Calculated properties

With DFT-PBEsol, we obtain for the band of the antisymmetric Hf-O stretch of O bonded to two Hf (mixed with the motion of the slab's own bonds; one mode per cell) at the reacting site after the step Hf-O-H* + HfCl4 → Hf-O-HfCl3* + HCl (earlier: HfCl4 binds at O-H and loses Cl as HCl, then H2O replaces the grafted group's Cl with OH, releasing HCl (three times)) on α-cristobalite SiO2(101) with 4.9 single silanols per nm² (1.6 nm² cell) (remark: the product may have lower forms) a mean length of the stretching bonds of 1.953 Å.